DFT results

We ran r²SCAN+rVV10 on SbTl (space group No. 221) and found that its net magnetization is 0.00 μ_B/atom.
When K3O4V (space group No. 198) is calculated with r²SCAN+U, the E_f is -2.30 eV atom⁻¹.
When F6MnZn2 (space group No. 87) is calculated with r²SCAN+U, the rigidity modulus is 14 GPa and the elastic modulus is 40 GPa.
We ran r²SCAN, harmonic on Fe2NSiV3 (space group No. 227) and found that its lowest zone-centre optical mode frequency calculated with r2SCAN (negative if imaginary) is 136 cm-1, its maximum Γ-point phonon frequency ω_max (r²SCAN, no non-analytic term correction) is 584 cm-1, its DFT (r2SCAN) frequency of the lowest-lying period-doubling lattice mode (imaginary taken as negative) is 112 cm-1, its r2SCAN imaginary soft-mode frequency (most negative value, 0 if none) is 0 cm-1, its upper limit of the r2SCAN phonon spectrum is 584 cm-1 and its average phonon frequency ⟨ω⟩ calculated with r2SCAN is 301 cm-1.
When Y3Ga3Al2O12 (space group Ia-3d) is calculated with DFT-HSE06, the calculated band gap is 5.74 eV.
When Li4Ir3F (space group P63/mmc) (compare: mixture) is calculated with BEEF-vdW, the BEEF-vdW formation energy is -0.917 eV atom⁻¹, the standard deviation σ_BEEF of the formation energy E_f is 0.194 eV atom⁻¹, the uncertainty in the energy above the competing-phase mixture is 36 meV per atom and the ensemble probability of stability against decomposition into its competing phases is 20 %.
When Co2CuO4 (space group No. 141) is calculated with DFT-r2SCAN, the largest site-resolved magnetic moment is 0.52 Bohr magnetons and the magnetization is 0.00 T.
We ran r²SCAN, from the Fermi surface on CoN (space group F-43m) and found that its ⟨ω_p⟩ is 4.88 eV.
When AgBO2 (space group No. 9) is calculated with DFT-HSE06, the calculated minimum vertical gap between the valence and conduction bands is 2.83 eV.
We ran HSE06, on the structure from r²SCAN, of the electrons alone, at long wavelengths on Li2BeF4 (space group Cmcm) and found that its n (HSE06) is 1.375 and its birefringence at the HSE06 level is 0.004. Experiment gives Li2BeF4 (rhombohedral, R-3) a refractive index of 1.3 and a size of the birefringence of 0.006.
We ran DFT-r2SCAN on Hg3ZnAs2Br2 (space group Pc) and found that its E_f is -0.38 eV atom⁻¹.
We ran DFT-r2SCAN on Cs2GePb (space group No. 88) and found that its D_calc is 5.18 g/cc, its E_compound − E_competing phases is 8 meV per atom and its cohesive energy is 2.37 eV atom⁻¹.